Crystal	Space group	Theory	Reflectance (450 nm) [%]	Reflectance (550 nm) [%]	Reflectance (633 nm) [%]	Reflectance (650 nm) [%]
La5Rh3In2	I213	DFT-r2SCAN	52	49	45	45
rhombohedral BiScS2	#166	DFT-r2SCAN	28	42	33	32
tetragonal Ti4Ru5Zn	#123	DFT-r2SCAN	60	59	56	55
orthorhombic Rh3AuZn4	#47	DFT-r2SCAN	53	56	56	57
tetragonal Ta2VGa2	#127	DFT-r2SCAN	49	50	50	50
hexagonal Mg3Ir2PtIn3	#189	DFT-r2SCAN	40	51	53	55
CuAg7	R-3m	DFT-r2SCAN	77	90	95	96
rhombohedral Y2Ni3Ru	#166	DFT-r2SCAN	55	58	60	60
orthorhombic PtCu2Au	#65	DFT-r2SCAN	57	64	67	67
tetragonal NbPd14Ag	#123	DFT-r2SCAN	63	69	69	69
hexagonal Ca2CuBe2P3	#194	DFT-r2SCAN	39	39	35	34
tetragonal ordered Hf0.25Zr0.75Pd3	#123	DFT-r2SCAN	68	63	58	58
V2Pt	Fmmm	DFT-r2SCAN	61	61	61	61
tetragonal CaSc2In3	#123	DFT-r2SCAN	53	58	56	55
orthorhombic SrPtBi2	#65	r²SCAN+rVV10	42	47	50	50
tetragonal LaMg2Rh2	#139	DFT-r2SCAN	56	54	56	56
orthorhombic AuGa	#62	DFT-r2SCAN	73	74	74	74
BaAu3GaAl	Cmcm	DFT-r2SCAN	56	57	59	60
orthorhombic SrCu3	#59	DFT-r2SCAN	50	62	68	69
orthorhombic HfV5Mo6	#71	DFT-r2SCAN	55	61	60	60
fcc ruthenium monohydride	-	DFT-r2SCAN	70	73	72	72
tetragonal FePtAu2	#99	DFT-r2SCAN	55	63	64	64
tetragonal Pt2RhGe	#123	DFT-r2SCAN	62	65	62	61
orthorhombic ScRu2B3	#63	DFT-r2SCAN	53	53	50	49